Task: estimate the HSE06+D3(BJ) result for Hf2SnS4Se2 in No. 8.
Answer: hole mass (harmonic mean over directions) 0.559 m_e and energy of mixing from Sn3S4Se2 and Hf3S4Se2 in the Cm structure 44.87 meV/atom

Q: What does LDA give for CrB-type YGe in Cmcm (+1.6% biaxial strain in the (001) plane, other dimensions held)?
A: The density of states within about 0.2 eV of the Fermi level is 0.486 states/eV per atom, the mean Fermi velocity is 4.638 10⁵ m/s, the energy relative to the unstrained cell is 6.941 meV/atom and the mean in-plane stress, positive in tension is 3.403 GPa.

Task: estimate the PBEsol result for Sc3S2 in No. 166 (remark: without LO-TO splitting).
Answer: highest zone-center phonon frequency 346 cm-1

Q: What does G0W0+BSE give for K2AlInO4 in P2/m?
A: The refractive index at 589 nm with excitons is 1.846.

Task: estimate the evGW0@r2SCAN result for MgYGaO4 in Imma.
Answer: calculated smallest direct gap 5.007 eV

Task: estimate the r2SCAN result for Mg2C3 in No. 58 (remark: without LO-TO splitting).
Answer: highest zone-center phonon frequency 1753 cm-1

Task: estimate the HISS result for MgIrGa in No. 107.
Answer: density of states within about 0.2 eV of the Fermi level 0.147 states/eV per atom

Q: What does r2SCAN give for Fr2TlGaCl6 in No. 225 (on the lattice of Fr2TlInCl6)?
A: The lowest optical phonon at the zone centre (negative if imaginary) is 27.37 cm⁻¹, the mean electronic relative permittivity is 3.086, the long-wavelength refractive index (mean over directions) is 1.757 and the birefringence (extraordinary less ordinary index) is 0.000.